* Zn2Ni5Si (I4/mmm): r2SCAN meta-GGA Ni–Ni nearest-neighbor distance 2.40 Å, NN Ni–Si separation 2.40 Å, NN Ni–Zn separation 2.49 Å
* nitryl hexafluoroarsenate ((NO2)AsF6) (C2/m): r2SCAN+rVV10 NN N–O separation 1.12 Å, NN As–F separation 1.74 Å
* BiFe2Sc6 (Immm): r2SCAN meta-GGA Fe–Fe nearest-neighbor distance 2.15 Å, NN Sc–Fe separation 2.62 Å, NN Sc–Bi separation 3.01 Å
* ScSbTe (I4/mmm): r2SCAN+rVV10 Sb–Sb nearest-neighbor distance 2.92 Å, NN Sc–Te separation 3.04 Å
* C5H5BBrNO2 (P2_1/c): r2SCAN+rVV10 NN H–O separation 0.98 Å, NN C–H separation 1.08 Å, NN C–N separation 1.32 Å, NN B–O separation 1.35 Å, C–C nearest-neighbor distance 1.39 Å, NN C–Br separation 1.91 Å
* ErYO2CN2 (P3m1): r2SCAN meta-GGA NN C–N separation 1.23 Å, NN Er–O separation 2.20 Å, NN Y–O separation 2.22 Å
* YAgP2Se6 (P-31c): r2SCAN+rVV10 NN P–Se separation 2.19 Å, NN Y–Se separation 2.86 Å, NN Ag–Se separation 2.90 Å
* Pu2TlCs3Cl9 (C2/m): r2SCAN+rVV10 NN Pu–Cl separation 2.71 Å, NN Tl–Cl separation 2.97 Å, NN Cs–Cl separation 3.44 Å